Computed values

At the r2SCAN+rVV10 level, a vacuum-separated ZrO$_2$ (011) slab containing 7 cation planes and constructed from the nonpolar orthorhombic structure (space group Pbcn) (clean slab, indexed to a 5.0 × 5.6 × 5.2 Å bulk cell) (remark: not checked against measurements) shows a bulk energy of the parent phase with respect to monoclinic P21/c bulk of 142.5 meV per cation.
At the RPBE level, B interstitial migration in alpha-Ti (P6$_3$/mmc, #194) (path: the lowest for long-range travel within one plane) (remark: the same calculation in PBEsol missed its lab check) shows a migration volume ΔV$_m$ = ∂E$_m$/∂P of -1.2 Å^3, a ∂E$_m$/∂ε$_{biax}$ in the (001) plane, tensile strain positive of -10 meV/%, a (∂E$_m$/∂ε)_min over orientations, uniaxial stress along [100], tension positive of -58 meV/% and a highest change in migration barrier per unit tensile strain over all orientations, uniaxial stress along [100] of 24 meV/%.
According to HSE06 on r2SCAN geometries, a Zn atom (bonded to 4 O; 3.72 Å from the defect) at interstitial H (charge +1; as a hydroxyl; nearest metals In at 2.6 Å, In at 2.6 Å, Ga at 2.8 Å, Zn at 3.1 Å and In at 3.1 Å) in amorphous InGaZnO4 of low density (5.53 g/cm³) (remark: such values missed their lab check; a learned potential made the glass; includes a lasting rearrangement of the glass) has a ⁶⁷Zn quadrupolar coupling constant C_Q of -23.1 MHz.
At the PBEsol level, diffusion of the N vacancy along the (10-11) twin boundary in WC-type TaN (remark: not checked against measurements) shows a defect segregation energy with respect to bulk TaN (negative = bound) of -1.36 eV.
At the transition-state theory with Eckart tunneling on ωB97M-V//ωB97X-D3(BJ) level, the gas-phase oxidative addition RhH(CO)3 + SiH2Cl2 → RhH(SiH2Cl)Cl(CO)3 (remark: this method missed its lab check on rates; may be far slower at low pressure) shows a log10(k$_∞$/cm³ molecule⁻¹ s⁻¹) at 100 °C of -23.7, a log10(k$_∞$/cm³ molecule⁻¹ s⁻¹) at 200 °C of -22.0, a log10(k$_∞$/cm³ molecule⁻¹ s⁻¹) at 300 °C of -20.8 and a log10(k$_∞$/cm³ molecule⁻¹ s⁻¹) at 400 °C of -19.9.
At the rev-vdW-DF2//r2SCAN+rVV10 level, the reaction Zr* + 4 F* + 3 Zn(C2H5)2(g) → Zr vacancy + ZrF(C2H5)3(g) + 3 ZnF(C2H5)(g) at a top Zr atom (originally bonded to 6 F) on β-ZrF$_4$ (100) surface (1.54 nm² supercell) (remark: r2SCAN+rVV10 missed its lab check on which materials etch) shows an energy of the overall reaction per atom removed of 6.22 eV.
At the ωB97X-D3(BJ) level, the gas-phase conversion of WF$_6$ to W(SiCl$_3$)F$_5$ via silylation by Si$_2$Cl$_6$ with release of SiCl$_3$F shows a ΔS$_{rxn}$ at 298 K and 1 bar of 31.7 J/(mol K) and a change in zero-point energy on reaction of 0.2 kJ mol⁻¹.
According to rev-vdW-DF2//r2SCAN+rVV10, Mo(CO)6 on a clean germanium (100) surface, p(2×2) reconstruction with asymmetric (buckled) dimers (coverage 0.78 per nm², intact) (remark: the same calculation in r2SCAN+rVV10 missed its lab check; at best metastable, as a reacted form is lower in r2SCAN+rVV10) has an adsorption energy, negative when adsorption is favourable of -0.39 eV.
According to r2SCAN, S substituting for Al at the Σ5 (310)[001] symmetric tilt grain boundary in CsCl-type IrAl (one solute atom per 0.85 nm²) (remark: not checked against measurements; the solute relaxes over 1 Å off that site) has an E$_{seg}$ at the most stable segregation site, relative to a substitutional site in bulk IrAl (negative if bound) of -2.83 eV.
According to r2SCAN+rVV10, one HCl molecule in porous OSG (SiCOH) with CH3/Si = 2/3 (Si$_{27}$C$_{18}$O$_{45}$H$_{54}$ cell) (in the limiting constriction of one cell, whose centre lies 3.06 Å from the nearest atom of the undistorted network, shortest contact 2.10 Å for H···H) (remark: not checked against measurements; the glass is a bond-switching model; a lower path may be missing; the top is approximate, as no saddle converged) has a bottleneck energy of the easiest permeation path through the glass, relative to the permeant in vacuum of -0.22 eV, a diffusion barrier (highest point on the lowest-barrier path through the glass, relative to the lowest-energy site) of 0.24 eV and a zero-point energy (ZPE) correction to the energy barrier for permeation of 0.02 eV.
At the PBE0-D3(BJ) level, the gas-phase reaction CH2CCHC(CH2)OH → CH2CCHCCH + H2O (remark: not checked against measurements) shows a Δ$_r$H(298 K) of 152.8 kJ mol⁻¹ and an entropy of reaction at 298 K and 1 bar of 163 J/(mol K).
At the r2SCAN+rVV10//rev-vdW-DF2 level, Al(CH$_3$CH(CH$_2$)CH$_3$)Cl$_2$ adsorbed on Al/Rh-terminated RhAl(110) (remark: the same calculation in rev-vdW-DF2 missed its lab check on binding energies) shows an adsorption Gibbs free energy ΔG$_{ads}$(T, p) at T = 200 °C and p = 10 Pa, harmonic approximation of -0.88 eV, an adsorption Gibbs free energy ΔG$_{ads}$(T, p) at T = 300 °C and p = 10 Pa, harmonic approximation of -0.59 eV and an adsorption Gibbs free energy ΔG$_{ads}$(T, p) at T = 400 °C and p = 10 Pa, harmonic approximation of -0.31 eV.
According to r2SCAN+rVV10, the band of the wag of NH2 bonded to Si (mixed with the motion of the slab's own bonds; Si-N stretch of NH2 bonded to Si; 6 modes per cell) on β-Si$_3$N$_4$(10$\bar{1}$0) with NH$_2$ and NH coverages of 4.5 and 4.5 nm⁻² (1.3 nm² surface cell) (remark: less sure, as it couples to atoms that were held) has a share of the assigned vibration in the band of 63 %.
According to B2GP-PLYP-D3(BJ)//ωB97X-D3(BJ), the gas-phase dissociative electron attachment e⁻ + InMe2(nBu) → InMe(nBu) + CH3⁻ (remark: not checked against measurements) has a thermodynamic threshold energy at 0 K of 2.70 eV.
According to RPBE on r2SCAN+rVV10 geometries, one Ir atom on a free-standing 1H-WS$_2$ sheet missing one complete WS_6 trigonal prism (remark: the same calculation in r2SCAN+rVV10 missed its lab check; the empty opening is metastable) has an E$_{ads}$ at the most favorable site, referenced to the isolated atom, positive for binding of 8.18 eV and an energy relative to an adatom on the pristine sheet at its deepest site of -6.13 eV.
At the ωB97M-V//r2SCAN+rVV10 level, the reaction O-[C3H9Si]* + GaMe3 → O-GaMe2* + [C3H9Si]Me (GaMe3 = trimethylgallium) at a full inhibitor layer of (dimethylamino)trimethylsilane (bound by SiMe3(NMe2) + H* → SiC3H9* + C2H7N; 2.7 per nm²) on non-crystalline Al$_2$O$_3$ with 7.2 surface OH groups per square nanometer (surface cell area 1.11 nm²) (remark: not checked against measurements; one patch of a glass that a learned potential made; the slab has a lower form) shows a transition-state energy relative to the separated reactants of 1.11 eV, a transition-state energy relative to the adsorbed state of 1.75 eV, a ΔE$_{rxn}$ (separated reactants → adsorbed products) of -0.19 eV and an E(separated products) − E(separated reactants) of 0.45 eV.
According to LAK + Boltzmann transport with a constant relaxation time, orthorhombic Cu$_3$Ge (r2SCAN-optimized geometry with lattice parameters a < c < b) (remark: the same calculation in r2SCAN missed its lab check on Hall coefficients for a constant mean free path) has an ordinary R$_H$ at 295 K (H ∥ a, low-field limit, negative if electron-like) of 1.40 ×10⁻¹⁰ m³/C, an ordinary Hall coefficient for B ∥ b and ω$_{cτ}$ ≪ 1 at 295 K (R$_H$ < 0 for electrons) of 0.534 ×10⁻¹⁰ m³/C, an ordinary part of the weak-field Hall coefficient at 295 K for H//c (R$_H$ < 0 if electron-like) of 1.09 ×10⁻¹⁰ m³/C and an ordinary ⟨R$_H$⟩ (295 K, B → 0, orientation average) of 1.01 ×10⁻¹⁰ m³/C.
According to r2SCAN+rVV10, La/Ce co-doped Hf$_{0.5}$Zr$_{0.5}$O$_2$ (12.5/6.25 cat.%, antipolar o-phase, Pbca) with 3.12% of its O sites vacant for charge balance (zero pressure, one Hf$_{13}$Zr$_{13}$La$_4$Ce$_2$O$_{62}$ SQS) (remark: the antipolar phase is strongly distorted) has a cell volume normalised by the number of cation sites of 35.15 Å^3.
According to r2SCAN on PBEsol geometries, aluminum atoms randomly occupying molybdenum lattice sites in Al$_5$Mo (R$\bar{3}$c, #167) (concentration 38% on the molybdenum sublattice, 6.2 per 100 sites overall) has an approximate Al share of the projected DOS at the Fermi level of 44 % and an approximate Mo share of the projected DOS at the Fermi level of 56 %.
According to r2SCAN, an In atom (bonded to 5 O; 3.27 Å from the defect) at interstitial H (charge +1; as a hydroxyl; nearest metals In at 2.4 Å, In at 2.7 Å, In at 2.8 Å, In at 2.9 Å and In at 3.3 Å) in non-crystalline In-Zn oxide of metal composition In:Zn = 2:1 (remark: not checked against measurements; a learned potential made the glass; without the cell's charged background, about 0.2 eV higher per unit of positive charge; with the core hole its sign may differ) has an In 1s XPS binding energy shift (initial-state approximation) referenced to the mean of all In sites in the defect-free film of -0.30 eV and a ΔE$_B$(In 1s, initial state) with respect to the same site in the defect-free cell of -0.06 eV.
According to r2SCAN+rVV10, oxygen vacancy (V_O) close to the interface between amorphous HfO$_2$ and amorphous SiO$_2$ (0.3 Å into the amorphous HfO2 from interface 1, total charge 0, reaction: the O vacancy + H2 → 2 H on its cations) (remark: one path at one site in one model; the H2 is bound to the site; not checked against measurements) has an apparent activation energy relative to the separated neutral site and gas-phase H$_2$ of 0.61 eV and an energy of the reaction-path end point relative to the neutral site and H$_2$ at infinite separation of -0.76 eV.
At the binary-encounter-Bethe (BEB) theory on Hartree-Fock orbitals with an ωB97M-V threshold level, gaseous AuI2 (name: gold diiodide) (remark: not checked against measurements; Hartree-Fock's electronic state may differ from DFT's) shows a total electron-impact ionization cross section at the peak of 15.0 Å² and an energy of the electron-impact ionisation cross-section maximum of 62 eV.
According to HSE06 on r2SCAN+rVV10 geometries, B1-phase AlN with Y occupying 50% of cation sites (zero pressure, one Al$_{24}$Y$_{24}$N$_{48}$ SQS) (remark: the same calculation in r2SCAN+rVV10 missed its lab check) has an E − E$_{wz}$ of 220.8 meV per formula unit.
According to rev-vdW-DF2, the Ru(CH$_2$C(CH)CH$_2$) adspecies on (10$\bar{1}$1)-oriented Ru has a Bader charge on the adsorbate (net) of -0.56 e, a ΔWF on adsorption, 0.93 nm² per adsorbate of -0.68 eV and a maximum harmonic vibrational wavenumber of the adsorbate of 3021 cm-1.
According to r2SCAN ΔSCF on r2SCAN+rVV10 geometries, a surface Rh atom (bonded to 9 Rh, and to 2 C of the adsorbate; 0.2 Å above the adsorbate-free surface's top heavy atom) beside intact adsorbed dicobalt hexacarbonyl tert-butylacetylene on bare Rh(111) (coverage 1.01 per nm²) (remark: its lab check passed, but had no case like this; at best metastable, as a reacted form is lower) has a Rh 3d5/2 core-level binding energy relative to E$_F$ (calibrated against one experimental peak) of 307.14 eV, a ΔBE(Rh 3d5/2) vs. the substrate peak of -0.08 eV, a Rh 3d5/2 XPS shift due to initial-state effects, measured from the substrate's own peak of -0.25 eV and a final-state (screening) contribution to the Rh 3d5/2 binding energy shift from the substrate line of 0.17 eV.
At the rev-vdW-DF2 level, the reaction CH3N(CH3)CH2C(CH3)(O)O* → CH3N(CH3)CH2C(CH3)O* + O* on Cu(111) (remark: this method missed its lab check; the top lies below the separated reactants or products) shows a reaction barrier measured from the adsorbed reactant of 0.31 eV.
At the optB88-vdW//rev-vdW-DF2 level, dissociation of adsorbed SiI$_3$CH$_2$CHCH$_2$ into adsorbed SiI$_2$CH$_2$CHCH$_2$ and an adsorbed I atom on Si-terminated PtSi(011) (axes b < a < c) (remark: not checked against measurements) shows a reaction energy at infinite separation of the adsorbed species of -1.34 eV.
According to HSE06 on r2SCAN geometries, an extra lithium atom in phosphosilicate glass with a 1:8 P-to-Si ratio (q = +1, mean over supercells) (remark: not checked against measurements; the glass is a bond-switching model) has a barrier to diffuse 10 Å from its lowest-energy site of 0.89 eV.
At the r2SCAN level, a Mo-on-Si substitution in 4H-SiC (polytype 4H, quasicubic silicon lattice site, charge-neutral with 2 unpaired electrons) shows an off-centre shift of molybdenum relative to the lattice site of 0.08 Å.
At the transition-state theory with Eckart tunneling on PBE0-D3(BJ)//ωB97X-D3(BJ) level, the gas-phase reaction Al(CH3)3 + HOSiH2OSiH2OH → Al(OSiH2OSiH2OH)(CH3)2 + CH4 (path: proton relay through the neighboring OH; second reactant: a molecular model of a pair of neighbouring silanols; surface modeled: silica) (remark: not checked against measurements; the direct proton transfer may be lower; overstated, as the saddle lies below the reactants) shows a log10(k$_∞$/cm³ molecule⁻¹ s⁻¹) at 100 °C of -10.7, a log10(k$_∞$/cm³ molecule⁻¹ s⁻¹) at 200 °C of -11.7, a log10(k$_∞$/cm³ molecule⁻¹ s⁻¹) at 300 °C of -12.3 and a log10(k$_∞$/cm³ molecule⁻¹ s⁻¹) at 400 °C of -12.8.
At the transition-state theory on r2SCAN+rVV10 level, the reaction O-H* + Ru(tmm)(CO)3 → O-Ru(CO)3(tmm·H)* (Ru(tmm)(CO)3 = tricarbonyl(trimethylenemethane)ruthenium) at a full inhibitor layer of acetic acid (bound by AcOH + OH* → C2H3O2* + H2O; 3.8 per nm²), less one molecule per cell, on amorphous-like RuO$_2$ layer on Ru(0001) with 3.8 surface OH per nm² (modelling Ru's native oxide) (supercell area 1.57 nm², p$_{gas}$ = 10 Pa) (remark: not checked against measurements; one patch of a glass that a learned potential made; other bonds change too; the product can fall back, so it assumes a further step that takes 1 s; the reference layer relaxed to a lower form; with estimated vibrations) shows a log10 of the site-normalised net rate (s⁻¹) at 150 °C, parallel reactions not considered of -12.2, a log10 of the site-normalised net rate (s⁻¹) at 250 °C, parallel reactions not considered of -12.6 and a log10 of the site-normalised net rate (s⁻¹) at 350 °C, parallel reactions not considered of -12.8.
According to HSE06 ΔSCF on r2SCAN+rVV10 geometries, a C atom (in CH3Cl3MoO; bonded to 3 H and O) of the adsorbed product of the step O-MoCl4* + MeOH → O-MoCl3(OMe)* + HCl (earlier: MoCl5 binds at O-H and loses Cl as HCl) on α-cristobalite SiO2(101) with 4.9 single silanols per nm² (coverage 0.61 per nm²) (remark: not checked against measurements; the product may have lower forms) has a C 1s BE shift referenced to C with 3 H and one O as bonded neighbours in methanol vapour of -0.04 eV.